First-principles data

| crystal | symmetry | system | method | remark | result |
|---|---|---|---|---|---|
| LaPt3B | Pm-3m | - | r2SCAN meta-GGA | - | formation energy per atom -0.73 eV atom⁻¹ |
| triclinic H3F2 | No. 1 | at 3 GPa | DD-r2SCANH | - | calculated Eg 14.82 eV |
| Sr2La4Pd3Pt3 | I4/mmm | - | optB88-vdW | - | D(E) averaged from about 0.4 eV below to about 0.4 eV above EF 0.580 states/eV per atom |
| orthorhombic Cd4MgS2Se3 | No. 44 | -3% biaxial strain in the (001) plane | GGA-PBEsol | without LO-TO splitting | ω_max(Γ) 345 1/cm |
| monoclinic Zn3SbI3 | No. 6 | - | r2SCAN meta-GGA | - | calculated direct band gap 1.473 eV |
| rhombohedral AgLi4I5 | No. 160 | - | r2SCAN meta-GGA | - | density ρ 3.817 g/cm^3; average nearest-neighbor distance 2.782 Å; unit-cell parameter a 4.565 Å; cell length c 55.70 Å; I-site bond length averaged over the 4 nearest neighbours 2.792 Å |
| tetragonal ZnAg2SiTe4 | No. 82 | - | HSE06 hybrid DFT | - | electron effective mass 0.13 m_e |
| Ge5SnS5Te | P3m1 | -1.2% biaxial strain in the (0001) plane | DFT-LDA | - | E_strained − E_unstrained 1.408 meV atom⁻¹; ⟨σ∥⟩ (tension positive) -0.284 GPa |